Computed values

crystal & space group & case & method & workfunction [eV] \\
\hline
Pd2AuBi & - & (110) film, about 9 Å thick & PBEsol & 4.67 \\
CoMoVTi(110) surface & F-43m, No. 216 & 8.4 Å thick film & r2SCAN & 4.60 \\